bilayer of boron phosphide on MoSSe (Se-Mo-S from the bottom) midway between AbA Bc and AbA Ca stacking, stacking sequence read from the bottom up, capital letters denote anions, lattice-matched by strain by rev-vdW-DF2 (remark: not checked against measurements) → potential step (top vacuum minus bottom vacuum) -515.1 mV